Relaxed structures from a DFT study of these cases:
- an As dangling bond (backed by two Ga) with O in place of the As near the interface of Al2O3 on As-terminated GaAs(001)
- an As dangling bond (backed by two Ga) near the interface of Al2O3 on As-terminated GaAs(001)

They can include metastable forms and reference structures, such as a clean host or a free molecule. Learned potentials proposed many of the starting structures, and made any amorphous part.

A periodic cell (Al56As55Ga48H3O79, charge +1, net moment 1 μB), relaxed in r2SCAN:
241
Lattice="11.3358 0 0 0 11.3358 0 -0.0883 -0.3394 31.3893" pbc="T T T"
As 9.619 3.47 0.051
As 3.626 3.522 0.275
As 1.111 6.528 0.268
As 7.536 7.314 0.315
As 0.866 0.409 0.38
H 0.046 5.474 0.521
As 10.324 10.029 0.56
As 4.85 10.162 0.74
As 6.561 0.595 0.917
Ga 8.574 5.29 1.4
Ga 11.16 2.531 1.627
Ga 2.7 5.279 1.69
Ga 5.377 2.683 1.755
Ga 0.035 8.076 1.81
Ga 5.892 8.189 1.879
Ga 2.75 11.031 1.888
Ga 8.572 10.95 2.078
As 7.066 3.985 3
As 4.229 6.752 3.044
As 9.835 6.692 3.121
As 1.312 3.864 3.154
As 1.434 9.497 3.249
As 4.118 1.178 3.285
As 9.933 1.173 3.292
As 7.138 9.551 3.45
Ga 5.644 5.345 4.49
Ga 8.405 2.586 4.566
Ga 11.267 5.311 4.555
Ga 2.863 8.087 4.611
Ga -0.004 10.986 4.63
Ga 2.706 2.56 4.681
Ga 8.544 8.06 4.714
Ga 5.6 11.053 4.656
As 7.049 1.134 6.018
As 9.839 3.946 6.018
As 4.219 3.973 5.993
As 1.387 6.704 5.995
As 7.017 6.704 6.041
As 4.206 9.581 6.029
As 1.362 1.076 6.075
As 9.928 9.567 6.055
Ga 5.624 2.547 7.41
Ga 11.245 2.502 7.429
Ga 2.803 5.345 7.447
Ga 0.012 8.146 7.432
Ga 5.635 8.181 7.435
Ga 8.468 11.01 7.424
Ga 8.445 5.328 7.464
Ga 2.799 10.997 7.463
As 4.239 1.109 8.829
As 1.347 3.919 8.831
As 9.885 6.762 8.841
As 9.855 1.092 8.874
As 7.029 3.923 8.875
As 4.208 6.788 8.864
As 1.386 9.566 8.867
As 7.054 9.592 8.857
Ga 2.789 2.511 10.211
Ga 8.44 2.515 10.291
Ga 11.279 5.342 10.26
Ga 5.636 5.38 10.258
Ga 2.799 8.186 10.304
Ga 8.474 8.162 10.27
Ga 5.652 11.044 10.262
Ga 11.277 10.972 10.25
As 1.413 1.046 11.599
As 4.159 3.998 11.618
As 7.054 1.108 11.733
As 9.833 3.969 11.705
As 1.356 6.747 11.693
As 7.073 6.741 11.728
As 4.227 9.64 11.677
As 9.851 9.582 11.707
Ga -0.007 2.492 12.912
Ga 5.551 2.583 12.989
Ga 2.783 5.369 13.129
Ga 11.24 8.118 13.101
Ga 5.684 8.257 13.051
Ga 2.812 11.034 13.123
Ga 8.45 10.991 13.164
Ga 8.462 5.36 13.254
As 10.113 1.006 14.386
As 1.358 3.816 14.401
As 4.209 1.237 14.463
As 4.247 6.898 14.478
As 1.365 9.516 14.462
As 6.76 4.028 14.578
As 7.016 9.594 14.599
As 9.886 6.795 14.699
O 7.334 2.804 15.755
Ga 5.691 -0.069 15.898
Ga 11.276 5.119 15.87
Ga 2.83 8.258 15.93
Ga 0.132 10.963 15.945
Ga 9.092 2.42 15.995
Ga 2.767 2.548 15.979
Ga 5.388 5.451 16.058
Ga 8.514 8.344 16.139
As 1.919 6.136 17.012
As 3.721 10.288 17.146
As 9.483 10.347 17.183
As 1.848 0.66 17.415
As 3.647 4.402 17.452
As 7.077 6.705 17.506
As 10.324 3.645 17.583
H 1.355 6.337 18.403
Al 8.716 5.191 18.578
Al 9.997 9.866 19.437
Al 4.269 10.253 19.49
O 9.752 6.089 19.69
Al 6.409 7.38 19.739
O 10.875 8.342 19.927
O 5.078 8.723 20.018
O 5.42 0.291 20.07
O 8.21 4.293 20.123
O 2.233 7.475 20.231
O 8.355 10.119 20.174
O 2.596 10.301 20.174
O 2.755 1.965 20.274
Al 1.494 0.555 20.412
O 5.493 3.235 20.413
Al 1.187 9.063 20.383
O 0.066 10.646 20.416
O 8.203 1.549 20.518
O 5.134 6.248 20.459
Al 7.242 0.058 20.579
Al 4.471 1.778 20.585
O 0.27 1.945 20.606
O 0.366 4.608 20.631
Al 3.942 7.545 20.707
Al 7.254 3.053 20.824
O 2.854 4.664 20.817
Al 1.559 5.89 20.795
O 7.761 7.706 20.818
Al 9.898 4.733 20.926
Al 9.611 7.398 20.914
Al 1.55 3.247 20.952
Al 4.604 4.686 21.142
Al 9.991 1.626 21.272
O 9.673 3.225 22.048
Al 7.884 9.144 21.955
O 9.743 6.026 22.174
O 9.631 8.869 22.164
O 1.068 9.032 22.159
O 1.785 0.6 22.285
O 4.434 1.653 22.347
O 7.222 10.842 22.276
O 3.761 7.696 22.444
Al 10.948 10.111 22.398
O 10.124 0.377 22.488
O 1.325 6.346 22.512
O 7.022 2.858 22.598
O 1.492 3.421 22.891
O 4.867 4.499 22.856
O 4.192 10.225 22.918
Al 3.416 0.355 23.028
Al 2.067 7.89 23.024
O 6.674 8.447 23.191
Al 4.934 8.772 23.287
Al 8.581 3.022 23.434
Al 5.457 2.578 23.465
Al 1.361 1.776 23.583
Al 1.314 5.037 23.712
Al 7.532 0.192 23.891
Al 9.54 5.908 23.904
O 11.246 10.337 24.189
O 8.66 1.523 24.28
O 6.018 0.932 24.409
O 8.495 4.48 24.366
O 2.756 1.1 24.502
O 8.758 7.365 24.465
Al 10.078 0.386 24.577
O -0.021 1.789 24.618
Al 4.601 5.032 24.597
O 2.766 5.589 24.589
O 8.698 10.376 24.621
O 11.103 5.347 24.652
O 2.066 8.472 24.674
Al 6.727 7.625 24.854
O 4.931 3.293 24.956
O 6.286 5.895 25.031
O 4.92 8.212 24.958
Al 9.121 8.835 25.385
Al 0.787 9.503 25.412
Al 7.505 4.857 25.846
Al 3.481 8.984 25.83
Al 5.6 0.35 26.035
O 4.252 10.574 25.95
Al 2.857 0.529 26.2
O 7.563 8.481 26.284
O 10.74 8.723 26.299
Al -0.008 1.977 26.408
Al 2.737 6.014 26.388
O 1.919 10.325 26.413
O 10.327 0.493 26.511
O 4.154 5.023 26.492
Al 10.825 5.109 26.497
O 8.987 5.605 26.608
Al 4.725 3.367 26.738
O 1.719 1.862 26.824
O 7 0.034 26.93
O 4.453 1.497 26.855
O 10.612 3.454 26.963
O 6.555 3.8 26.964
O 1.143 5.595 26.966
O 3.166 7.663 26.979
Al 7.703 8.38 28.014
Al 11.119 8.665 28.126
Al 10.338 0.298 28.286
O 3.755 3.138 28.432
Al 8.833 5.64 28.391
O 7.419 6.713 28.503
Al 1.737 2.353 28.575
O 9.404 8.588 28.623
Al 6.948 0.117 28.652
O 11.21 1.76 28.721
Al 6.818 3.55 28.742
O 10.552 5.504 28.655
O 1.046 7.603 28.692
O 0.199 10.323 28.673
Al 4.444 1.38 28.766
Al 2.964 7.692 28.775
O 8.489 4.001 28.873
Al 1.049 5.725 28.913
O 5.142 -0.26 28.984
O 6.239 1.909 28.995
O 8.807 -0.001 29.115
O 2.663 0.875 29.076
Al 10.542 3.521 29.076
O 2.915 5.881 29.081
O 1.063 3.884 29.151
O 7.107 9.524 29.237
O 4.846 7.775 29.298
O 5.667 4.838 29.401
O 2.945 9.414 29.384
Al 3.908 4.476 29.642
Al 1.753 10.73 29.569
Al 4.761 9.533 29.745
Al 6.104 6.55 29.755
Al 8.802 9.715 29.97
H 6.848 0.42 30.849

A periodic cell (Al56As55Ga48H3O79, charge +2), relaxed in r2SCAN:
241
Lattice="11.3358 0 0 0 11.3358 0 -0.0883 -0.3394 31.3893" pbc="T T T"
As 10.127 4.011 0.208
As 3.592 3.532 0.28
As 1.151 6.561 0.292
As 7.502 7.333 0.338
As 0.855 0.409 0.387
H 11.293 5.259 0.389
As 10.31 10.031 0.57
As 4.829 10.161 0.741
As 6.535 0.587 0.924
Ga 8.49 5.412 1.562
Ga 11.27 2.486 1.724
Ga 2.7 5.29 1.71
Ga 5.338 2.677 1.752
Ga 0.038 8.073 1.817
Ga 5.865 8.208 1.905
Ga 2.746 11.034 1.905
Ga 8.552 10.94 2.087
As 7.042 3.964 3.018
As 4.219 6.763 3.07
As 1.348 3.88 3.222
As 9.852 6.731 3.191
As 4.117 1.179 3.306
As 9.902 1.184 3.297
As 1.436 9.497 3.263
As 7.13 9.556 3.475
Ga 5.642 5.361 4.518
Ga 8.406 2.607 4.608
Ga 11.271 5.315 4.612
Ga 2.865 8.096 4.645
Ga 0.007 10.998 4.638
Ga 2.739 2.562 4.734
Ga 5.605 11.067 4.687
Ga 8.546 8.096 4.768
As 7.048 1.153 6.046
As 4.24 3.986 6.023
As 1.393 6.719 6.024
As 4.21 9.593 6.049
As 1.368 1.082 6.093
As 9.843 3.952 6.055
As 7.025 6.709 6.057
As 9.947 9.593 6.079
Ga 8.488 11.033 7.442
Ga 11.265 2.509 7.466
Ga 5.629 2.563 7.465
Ga 8.448 5.338 7.505
Ga 2.814 5.354 7.477
Ga 0.024 8.16 7.474
Ga 5.644 8.189 7.46
Ga 2.806 11.006 7.495
As 7.073 9.614 8.847
As 4.229 1.128 8.865
As 9.876 1.095 8.889
As 1.368 3.931 8.855
As 7.031 3.943 8.911
As 4.212 6.801 8.873
As 9.892 6.769 8.865
As 1.406 9.579 8.897
Ga 2.792 2.532 10.285
Ga 8.46 2.51 10.305
Ga 11.294 5.337 10.298
Ga 5.633 5.407 10.301
Ga 2.825 8.195 10.342
Ga 8.484 8.189 10.281
Ga 11.305 10.989 10.289
Ga 5.684 11.063 10.268
As 1.387 1.082 11.664
As 7.075 1.114 11.741
As 9.837 3.946 11.709
As 4.188 4.01 11.668
As 1.378 6.75 11.705
As 7.069 6.801 11.72
As 9.882 9.581 11.709
As 4.283 9.656 11.673
Ga 11.244 2.452 13.048
Ga 5.662 2.649 13.057
Ga 11.271 8.124 13.129
Ga 5.711 8.29 13.123
Ga 2.884 11.072 13.086
Ga 2.78 5.366 13.172
Ga 8.431 5.353 13.19
Ga 8.515 10.996 13.171
As 4.238 1.3 14.437
As 1.323 3.82 14.438
As 1.43 9.598 14.375
As 4.272 6.888 14.486
As 9.882 1.106 14.564
As 6.976 3.975 14.629
As 9.862 6.729 14.606
As 7.068 9.663 14.648
Ga 0.151 11.062 15.848
Ga 5.84 0.128 15.856
Ga 11.125 5.026 15.903
Ga 2.841 8.305 15.886
Ga 8.272 2.349 16.047
Ga 2.786 2.584 15.988
Ga 5.447 5.386 16.015
Ga 8.545 8.255 16.091
O 7.007 1.204 16.755
As 1.84 6.16 16.967
As 10.466 9.301 17.094
As 3.842 10.357 17.091
As 1.895 0.668 17.373
As 3.64 4.457 17.427
As 9.939 3.526 17.453
As 7.033 6.754 17.491
H 1.372 6.408 18.389
Al 8.645 5.23 18.568
Al 10.089 9.857 19.342
Al 4.296 10.28 19.455
O 9.698 6.138 19.657
Al 6.4 7.436 19.725
O 8.47 10.272 19.841
O 5.447 0.306 20.034
O 10.913 8.339 20.039
O 5.074 8.75 20.021
O 8.158 4.357 20.145
O 2.762 1.995 20.24
O 2.252 7.512 20.224
O 2.632 10.333 20.152
Al 7.312 0.048 20.446
Al 1.512 0.582 20.359
O 5.476 3.255 20.388
Al 1.223 9.092 20.374
O 0.105 10.665 20.362
O 8.207 1.586 20.514
Al 4.48 1.782 20.541
O 5.146 6.276 20.467
O 0.276 1.967 20.563
O 0.344 4.643 20.582
Al 1.534 5.932 20.743
Al 3.951 7.568 20.711
Al 7.233 3.069 20.789
O 2.835 4.703 20.786
O 7.736 7.819 20.824
Al 1.541 3.281 20.893
Al 9.871 4.769 20.879
Al 9.595 7.442 20.896
Al 4.588 4.703 21.105
Al 9.99 1.656 21.218
O 9.682 3.254 22.017
O 9.713 6.058 22.142
Al 7.852 9.077 22.113
O 1.785 0.614 22.245
O 9.603 8.909 22.174
O 1.097 9.089 22.157
O 7.273 10.794 22.163
O 4.431 1.647 22.311
Al 10.948 10.13 22.349
O 10.143 0.406 22.451
O 1.3 6.371 22.477
O 3.751 7.695 22.454
O 7.008 2.873 22.569
O 1.481 3.436 22.846
O 4.835 4.487 22.831
Al 3.405 0.363 22.992
Al 2.048 7.904 23.005
O 4.176 10.227 22.974
O 6.632 8.441 23.278
Al 4.888 8.761 23.329
Al 5.44 2.599 23.414
Al 8.573 3.036 23.38
Al 1.351 1.791 23.524
Al 1.301 5.047 23.651
Al 7.521 0.201 23.787
Al 9.52 5.92 23.861
O 8.647 1.527 24.219
O 11.219 10.343 24.164
O 8.486 4.483 24.342
O 6.016 0.909 24.358
Al 10.062 0.397 24.501
O 2.74 1.116 24.472
O 8.754 7.366 24.469
O -0.027 1.799 24.575
Al 4.576 5.02 24.567
O 11.086 5.343 24.607
O 2.746 5.583 24.558
O 8.658 10.377 24.569
O 2.031 8.446 24.675
O 4.962 3.294 24.938
Al 6.663 7.621 24.921
O 6.26 5.887 25.039
O 4.87 8.194 25
Al 9.098 8.85 25.364
Al 0.759 9.504 25.38
Al 7.493 4.841 25.813
Al 3.431 8.997 25.843
Al 5.605 0.343 25.99
O 4.24 10.577 25.951
Al 2.852 0.524 26.158
Al -0.005 1.971 26.344
Al 2.713 6.024 26.343
O 7.556 8.473 26.304
O 10.716 8.742 26.292
Al 10.812 5.106 26.418
O 1.909 10.314 26.384
O 10.315 0.511 26.487
O 4.113 5.004 26.473
O 8.975 5.564 26.61
Al 4.722 3.363 26.713
O 4.457 1.498 26.832
O 1.702 1.838 26.817
O 6.986 0.032 26.919
O 10.631 3.453 26.942
O 1.111 5.612 26.934
O 6.556 3.804 26.966
O 3.133 7.657 26.987
Al 7.714 8.361 28.032
Al 11.114 8.672 28.108
Al 10.327 0.311 28.257
O 3.748 3.123 28.427
Al 8.825 5.595 28.389
O 7.433 6.691 28.532
Al 6.936 0.1 28.636
Al 1.744 2.346 28.557
O 9.409 8.592 28.633
Al 4.442 1.365 28.735
Al 6.817 3.531 28.728
O 10.539 5.48 28.673
O 1.021 7.595 28.697
O 0.19 10.334 28.663
O 11.176 1.771 28.75
Al 2.947 7.679 28.778
Al 10.557 3.528 28.938
O 8.514 3.937 28.908
Al 1.038 5.719 28.859
O 5.134 -0.273 28.981
O 6.236 1.896 28.999
O 8.802 0.017 29.113
O 2.658 0.87 29.076
O 1.064 3.883 29.105
O 2.894 5.871 29.087
O 7.116 9.519 29.242
O 4.839 7.763 29.303
O 5.667 4.82 29.406
O 2.929 9.406 29.386
Al 3.898 4.465 29.631
Al 1.744 10.73 29.556
Al 4.744 9.523 29.741
Al 6.093 6.534 29.762
Al 8.812 9.734 29.958
H 6.824 0.401 30.854

A periodic cell (Al56As55Ga48H3O79), relaxed in r2SCAN:
241
Lattice="11.3358 0 0 0 11.3358 0 -0.0883 -0.3394 31.3893" pbc="T T T"
As 9.619 3.471 0.057
As 3.626 3.526 0.273
As 1.117 6.534 0.27
As 7.53 7.311 0.314
As 0.869 0.416 0.379
H 0.052 5.48 0.521
As 10.327 10.036 0.557
As 4.853 10.164 0.739
As 6.565 0.599 0.911
Ga 8.574 5.293 1.408
Ga 11.162 2.539 1.639
Ga 2.706 5.284 1.696
Ga 5.381 2.69 1.755
Ga 0.041 8.08 1.815
Ga 5.896 8.193 1.886
Ga 2.756 11.036 1.889
Ga 8.577 10.957 2.082
As 7.071 3.987 3.006
As 9.842 6.695 3.122
As 4.236 6.756 3.052
As 1.319 3.87 3.162
As 1.444 9.501 3.25
As 4.127 1.184 3.285
As 9.938 1.177 3.301
As 7.147 9.557 3.455
Ga 5.654 5.349 4.504
Ga 8.413 2.594 4.583
Ga 11.274 5.318 4.569
Ga 2.873 8.094 4.623
Ga 0.011 10.989 4.64
Ga 2.719 2.565 4.69
Ga 8.556 8.064 4.722
Ga 5.612 11.063 4.668
As 7.055 1.146 6.034
As 9.853 3.95 6.032
As 4.231 3.976 6.002
As 1.397 6.71 6.004
As 7.033 6.706 6.048
As 4.22 9.589 6.036
As 1.379 1.078 6.083
As 9.951 9.563 6.059
Ga 11.269 2.507 7.449
Ga 5.627 2.557 7.445
Ga 5.654 8.189 7.445
Ga 8.494 11.015 7.422
Ga 2.815 5.35 7.459
Ga 8.457 5.33 7.486
Ga 0.03 8.148 7.462
Ga 2.817 11.004 7.485
As 1.374 3.922 8.848
As 7.084 9.606 8.846
As 4.239 1.119 8.865
As 9.884 1.083 8.874
As 7.039 3.933 8.9
As 4.222 6.795 8.861
As 9.904 6.756 8.862
As 1.415 9.57 8.891
Ga 2.795 2.525 10.278
Ga 8.462 2.497 10.293
Ga 11.296 5.324 10.293
Ga 5.639 5.404 10.286
Ga 2.836 8.186 10.334
Ga 8.494 8.18 10.276
Ga -0.026 10.981 10.282
Ga 5.696 11.057 10.268
As 1.395 1.07 11.669
As 7.091 1.101 11.75
As 9.848 3.926 11.707
As 4.203 3.999 11.662
As 1.387 6.738 11.703
As 7.082 6.786 11.72
As 4.3 9.64 11.678
As 9.891 9.573 11.714
Ga 11.243 2.436 13.056
Ga 5.665 2.642 13.052
Ga 11.285 8.113 13.124
Ga 5.73 8.277 13.13
Ga 2.893 11.058 13.085
Ga 8.438 5.333 13.183
Ga 2.789 5.352 13.162
Ga 8.524 10.989 13.183
As 4.257 1.281 14.444
As 1.331 3.807 14.445
As 1.431 9.598 14.384
As 4.278 6.875 14.49
As 9.895 1.093 14.591
As 6.986 3.958 14.636
As 9.868 6.712 14.6
As 7.093 9.642 14.675
Ga 5.858 0.118 15.861
Ga 11.132 5.019 15.905
Ga 2.838 8.293 15.888
Ga 0.125 11.023 15.881
Ga 2.796 2.565 15.986
Ga 5.456 5.376 16.013
Ga 8.273 2.344 16.053
Ga 8.599 8.253 16.102
O 7.019 1.19 16.78
As 1.848 6.148 16.98
As 10.589 9.174 17.128
As 3.848 10.345 17.097
As 1.9 0.657 17.382
As 3.651 4.439 17.424
As 9.939 3.528 17.471
As 7.041 6.759 17.499
H 1.392 6.38 18.411
Al 8.647 5.237 18.578
Al 10.098 9.851 19.321
Al 4.298 10.284 19.456
O 9.693 6.147 19.678
Al 6.406 7.441 19.729
O 8.484 10.29 19.826
O 5.451 0.314 20.038
O 5.08 8.758 20.034
O 10.915 8.341 20.078
O 2.763 2.01 20.249
O 8.154 4.368 20.164
O 2.255 7.523 20.235
O 2.641 10.341 20.167
Al 1.512 0.592 20.347
Al 7.32 0.053 20.442
O 5.475 3.263 20.398
Al 1.224 9.103 20.38
O 0.109 10.67 20.359
O 8.204 1.596 20.523
Al 4.481 1.789 20.544
O 5.146 6.285 20.477
O 0.275 1.979 20.566
O 0.341 4.653 20.597
Al 1.53 5.943 20.748
Al 3.954 7.579 20.72
Al 7.231 3.077 20.802
O 2.832 4.714 20.795
O 7.735 7.833 20.837
Al 1.539 3.29 20.906
Al 9.867 4.778 20.895
Al 9.594 7.45 20.919
Al 4.585 4.713 21.113
Al 9.99 1.664 21.221
O 9.68 3.26 22.027
Al 7.85 9.083 22.132
O 1.78 0.629 22.245
O 9.708 6.063 22.164
O 9.599 8.919 22.193
O 1.101 9.103 22.166
O 7.277 10.8 22.163
O 4.431 1.654 22.314
Al 10.946 10.14 22.35
O 10.14 0.413 22.448
O 1.297 6.379 22.485
O 3.748 7.705 22.463
O 7.006 2.882 22.582
O 4.835 4.502 22.838
O 1.477 3.446 22.858
Al 3.398 0.371 22.99
Al 2.044 7.911 23.012
O 4.179 10.239 22.969
O 6.624 8.451 23.287
Al 4.882 8.772 23.339
Al 5.436 2.602 23.424
Al 8.574 3.045 23.393
Al 1.346 1.798 23.535
Al 1.293 5.059 23.669
Al 7.523 0.209 23.79
Al 9.52 5.925 23.889
O 8.647 1.532 24.223
O 11.217 10.353 24.165
O 6.017 0.919 24.361
O 8.481 4.489 24.355
Al 10.064 0.405 24.522
O 2.739 1.118 24.471
O 8.746 7.379 24.468
O -0.03 1.803 24.585
Al 4.569 5.028 24.579
O 11.086 5.357 24.628
O 2.739 5.594 24.571
O 8.655 10.383 24.569
O 2.026 8.46 24.677
O 4.93 3.294 24.937
Al 6.659 7.628 24.93
O 6.262 5.893 25.045
O 4.864 8.2 25.006
Al 9.093 8.858 25.371
Al 0.754 9.516 25.386
Al 7.494 4.851 25.835
Al 3.423 9.008 25.85
O 4.24 10.583 25.943
Al 5.601 0.352 25.997
Al 2.851 0.54 26.164
O 7.547 8.492 26.301
O 10.711 8.751 26.292
Al -0.016 1.984 26.368
Al 2.708 6.024 26.368
O 1.911 10.325 26.381
O 10.313 0.506 26.483
O 4.119 5.017 26.472
Al 10.811 5.103 26.462
O 8.977 5.599 26.607
Al 4.712 3.369 26.72
O 4.449 1.502 26.829
O 1.705 1.858 26.806
O 6.984 0.041 26.921
O 10.608 3.454 26.938
O 6.539 3.802 26.956
O 1.113 5.608 26.958
O 3.128 7.667 26.985
Al 7.702 8.379 28.031
Al 11.107 8.675 28.116
Al 10.328 0.309 28.259
O 3.746 3.136 28.417
Al 8.823 5.627 28.39
O 7.412 6.71 28.505
Al 6.933 0.116 28.641
Al 1.72 2.349 28.557
O 9.399 8.593 28.629
Al 4.432 1.376 28.742
O 11.197 1.765 28.718
Al 6.799 3.548 28.733
O 10.535 5.49 28.682
O 1.022 7.605 28.693
O 0.191 10.334 28.654
Al 2.944 7.689 28.778
O 8.47 3.99 28.868
Al 1.03 5.725 28.906
O 5.127 -0.264 28.975
O 6.222 1.907 28.986
O 8.8 0.007 29.096
O 2.651 0.875 29.06
Al 10.537 3.522 29.09
O 1.059 3.882 29.139
O 2.897 5.88 29.075
O 7.105 9.532 29.241
O 4.833 7.775 29.296
O 5.651 4.84 29.39
O 2.928 9.414 29.381
Al 3.891 4.472 29.632
Al 1.74 10.736 29.566
Al 4.744 9.534 29.745
Al 6.092 6.547 29.756
Al 8.802 9.734 29.969
H 6.853 0.418 30.841

A periodic cell (Al56As55Ga48H3O79, charge +2), relaxed in HSE06:
241
Lattice="11.3358 0 0 0 11.3358 0 -0.0883 -0.3394 31.3893" pbc="T T T"
As 9.616 3.471 0.027
As 3.611 3.51 0.27
As 1.091 6.505 0.253
As 7.556 7.348 0.303
As 0.859 0.41 0.376
H 0.031 5.453 0.533
As 10.335 10.044 0.558
As 4.855 10.173 0.741
As 6.557 0.594 0.912
Ga 8.583 5.305 1.369
Ga 11.166 2.545 1.605
Ga 5.38 2.692 1.738
Ga 2.704 5.286 1.673
Ga 0.035 8.08 1.783
Ga 5.898 8.195 1.865
Ga 2.75 11.038 1.877
Ga 8.573 10.958 2.068
As 7.071 3.998 2.976
As 4.231 6.759 3.026
As 1.315 3.873 3.139
As 9.836 6.701 3.102
As 1.432 9.5 3.231
As 4.121 1.187 3.268
As 9.938 1.186 3.273
As 7.137 9.561 3.439
Ga 8.406 2.599 4.539
Ga 11.267 5.32 4.533
Ga 5.646 5.352 4.466
Ga 2.865 8.094 4.589
Ga -0.004 10.993 4.604
Ga 5.598 11.063 4.636
Ga 2.708 2.567 4.662
Ga 8.546 8.067 4.694
As 7.051 1.146 5.998
As 4.22 3.983 5.976
As 9.839 3.956 6.001
As 1.387 6.712 5.977
As 7.016 6.711 6.023
As 4.205 9.59 6.012
As 9.928 9.578 6.038
As 1.361 1.083 6.057
Ga 11.245 2.512 7.403
Ga 5.627 2.559 7.385
Ga 8.446 5.339 7.442
Ga 2.802 5.353 7.425
Ga 0.013 8.155 7.407
Ga 5.634 8.19 7.409
Ga 2.796 11.004 7.439
Ga 8.466 11.021 7.397
As 4.24 1.119 8.807
As 1.345 3.929 8.817
As 4.205 6.801 8.846
As 9.889 6.772 8.825
As 7.054 9.6 8.839
As 9.854 1.104 8.855
As 7.028 3.936 8.86
As 1.383 9.577 8.853
Ga 2.795 2.522 10.182
Ga 5.633 5.394 10.233
Ga 11.278 5.352 10.243
Ga 8.477 8.174 10.243
Ga 11.266 10.979 10.224
Ga 5.649 11.052 10.228
Ga 8.449 2.535 10.264
Ga 2.789 8.19 10.281
As 1.398 1.066 11.572
As 4.157 4.011 11.6
As 7.059 1.116 11.702
As 9.831 3.984 11.702
As 7.086 6.743 11.709
As 1.352 6.756 11.688
As 9.844 9.593 11.699
As 4.223 9.651 11.657
Ga -0.007 2.509 12.906
Ga 5.591 2.614 12.939
Ga 5.68 8.247 13.002
Ga 2.784 5.376 13.113
Ga 11.225 8.12 13.085
Ga 2.762 11.03 13.066
Ga 8.466 11.038 13.137
Ga 8.458 5.363 13.254
As 10.122 1.021 14.391
As 4.138 1.321 14.386
As 1.35 3.842 14.401
As 1.348 9.527 14.45
As 4.274 6.892 14.455
As 6.759 4.02 14.588
As 7.064 9.567 14.573
As 9.866 6.818 14.702
Ga 5.332 10.953 15.496
O 7.329 2.775 15.733
Ga 11.255 5.142 15.867
Ga 2.815 8.228 15.863
Ga 0.123 10.968 15.949
Ga 9.091 2.439 15.996
Ga 2.735 2.587 16.005
Ga 5.397 5.458 16.066
Ga 8.533 8.329 16.218
As 1.916 6.163 16.979
As 3.683 10.277 17.17
As 9.472 10.37 17.203
As 1.863 0.666 17.402
As 3.632 4.447 17.458
As 7.079 6.694 17.535
As 10.334 3.659 17.582
H 1.411 6.474 18.363
Al 8.727 5.183 18.609
Al 9.993 9.869 19.466
Al 4.28 10.255 19.535
O 9.755 6.083 19.718
Al 6.398 7.371 19.772
O 10.863 8.343 19.933
O 5.057 8.705 20.01
O 5.427 0.288 20.082
O 8.22 4.281 20.135
O 8.349 10.12 20.178
O 2.591 10.286 20.159
O 2.758 1.947 20.291
O 2.217 7.45 20.25
O 5.499 3.23 20.43
Al 1.172 9.051 20.402
O 0.079 10.639 20.42
Al 1.498 0.543 20.465
O 8.208 1.545 20.536
O 5.124 6.242 20.482
Al 7.255 0.056 20.617
Al 4.475 1.777 20.615
O 0.276 1.934 20.628
O 0.371 4.599 20.654
Al 3.927 7.536 20.726
Al 7.264 3.049 20.848
O 2.858 4.646 20.846
O 7.754 7.708 20.835
Al 1.565 5.869 20.85
Al 9.606 7.396 20.937
Al 1.551 3.234 20.989
Al 9.903 4.732 20.957
Al 4.607 4.676 21.174
Al 9.998 1.623 21.299
Al 7.88 9.132 21.989
O 9.67 3.22 22.063
O 9.741 6.024 22.197
O 9.628 8.864 22.169
O 1.06 9.02 22.172
O 1.801 0.593 22.311
O 7.234 10.832 22.3
O 4.439 1.655 22.369
Al 10.942 10.098 22.429
O 10.135 0.365 22.495
O 1.327 6.336 22.55
O 3.753 7.702 22.456
O 7.028 2.851 22.613
O 1.487 3.41 22.918
O 4.876 4.486 22.879
O 4.209 10.229 22.876
Al 2.064 7.885 23.046
Al 3.434 0.353 23.057
O 6.664 8.442 23.206
Al 4.928 8.778 23.305
Al 5.465 2.58 23.483
Al 8.583 3.016 23.453
Al 1.365 1.765 23.611
Al 1.312 5.027 23.752
Al 7.542 0.187 23.916
Al 9.537 5.901 23.934
O 11.247 10.328 24.208
O 8.673 1.514 24.288
O 6.026 0.927 24.416
O 8.485 4.475 24.376
O 2.762 1.094 24.519
O 8.76 7.366 24.474
Al 10.084 0.377 24.61
O -0.014 1.773 24.645
Al 4.604 5.022 24.623
O 2.771 5.577 24.609
O 8.707 10.369 24.636
O 11.098 5.334 24.677
O 2.067 8.477 24.686
Al 6.721 7.625 24.871
O 4.945 3.288 24.974
O 6.281 5.897 25.043
O 4.917 8.222 24.97
Al 9.123 8.828 25.402
Al 0.788 9.499 25.434
Al 3.475 8.988 25.848
Al 7.497 4.856 25.857
O 4.25 10.578 25.938
Al 5.597 0.351 26.042
Al 2.862 0.524 26.216
O 7.567 8.476 26.293
O 10.742 8.719 26.313
Al -0.004 1.963 26.44
Al 2.745 6.006 26.409
O 1.933 10.313 26.426
O 10.331 0.481 26.527
O 4.159 5.013 26.501
Al 10.825 5.102 26.531
O 8.982 5.592 26.607
O 1.725 1.851 26.835
Al 4.733 3.361 26.754
O 6.997 0.03 26.928
O 4.453 1.491 26.863
O 10.613 3.442 26.984
O 6.554 3.802 26.977
O 1.151 5.585 26.971
O 3.17 7.658 26.987
Al 7.708 8.372 28.022
Al 11.12 8.655 28.14
Al 10.34 0.283 28.301
O 3.768 3.133 28.436
Al 8.829 5.629 28.387
O 7.421 6.707 28.503
Al 6.949 0.107 28.648
Al 1.746 2.344 28.584
O 10.555 5.5 28.622
O 9.405 8.58 28.632
O 11.219 1.746 28.715
O 1.049 7.595 28.698
O 0.201 10.311 28.683
Al 4.452 1.376 28.77
Al 6.814 3.549 28.752
Al 2.965 7.687 28.782
O 8.481 4.003 28.882
Al 1.055 5.717 28.912
O 5.146 -0.265 28.985
O 6.241 1.904 28.996
O 8.805 -0.012 29.119
O 2.672 0.87 29.083
Al 10.552 3.511 29.059
O 1.066 3.874 29.146
O 2.918 5.876 29.081
O 7.109 9.519 29.234
O 4.843 7.772 29.308
O 5.669 4.839 29.421
O 2.946 9.408 29.391
Al 3.91 4.472 29.645
Al 1.758 10.726 29.57
Al 4.761 9.53 29.747
Al 6.107 6.552 29.757
Al 8.796 9.706 29.975
H 6.84 0.428 30.846
